Computed values

Task: estimate the r2SCANh result for the point defect In_{Pb} in scandium lead tantalum oxide (ScPb2TaO6) (Amm2) (1 out of 8).
Answer: calculated electronic gap between occupied and empty levels 1.512 eV, net μ_spin per cell 1 μB and highest spin moment of any atom 0.163 μB